With HSE06, we obtain for Ni6SiS2 in I4mm a calculated Eg of 0.00 eV.
With HSE06, we obtain for Ba4PtTi3O12 in P3m1 a calculated Eg of 2.54 eV.
Calculations on Cs4OBr2 in I4/mmm with r²SCAN+rVV10 yield a calculated Eg of 0.88 eV.
With HSE06, we obtain for GaSeCl in Pnnm a calculated Eg of 3.72 eV.
Calculations on SnH2I2 in C2/m with HSE06 yield a calculated Eg of 2.15 eV.
With HSE06, we obtain for Cr4OF11 in P2 a calculated Eg of 2.58 eV.
Calculations on KC4N3 in P-1 with r2SCAN yield a calculated Eg of 4.18 eV.
With r²SCAN+rVV10, we obtain for TlCu2HfBr8 in P-1 a calculated Eg of 0.33 eV.
With HSE06, we obtain for Cs2PbTa6Cl18 in R-3 a calculated Eg of 1.96 eV.
Calculations on CsCaNdBr6 in P-31c with HSE06 (remark: 4f levels left out) yield a calculated Eg of 5.69 eV.
With HSE06, we obtain for InCr5S8 in P1 a calculated Eg of 1.66 eV.
Calculations on LiGdRhSb in F-43m with HSE06 yield a calculated Eg of 1.03 eV.
With r2SCAN, we obtain for Cu2Au5 in C2/c a calculated Eg of 0.00 eV.
With HSE06, we obtain for MgCoFe2Ti3(PO4)6 in P1 a calculated Eg of 1.55 eV.
With r2SCAN, we obtain for Zr2Ir6B in P4/mmm a calculated Eg of 0.00 eV.
Calculations on NbCo8 in I4/mmm with r2SCAN yield a calculated Eg of 0.00 eV.
Calculations on Ca2CrVO6 in P21/c with r²SCAN+U yield a calculated Eg of 0.98 eV.
Calculations on ThAs in Fm-3m with r²SCAN+rVV10 yield a calculated Eg of 0.00 eV.
Calculations on Rb2NaVCl6 in Fm-3m with HSE06 yield a calculated Eg of 2.90 eV.
With HSE06, we obtain for CsRuOsO6 in Imma a calculated Eg of 0.33 eV.
Calculations on Rb2NaOBr in P4/mmm with HSE06 yield a calculated Eg of 2.24 eV.
Calculations on C13H13F3O2 in P-1 with r²SCAN+rVV10 yield a calculated Eg of 4.00 eV.
With r²SCAN+rVV10, we obtain for KLiUSe3 in P21/m a calculated Eg of 0.00 eV.
With HSE06, we obtain for Sc8OSe4S3 in R-3m a calculated Eg of 0.00 eV.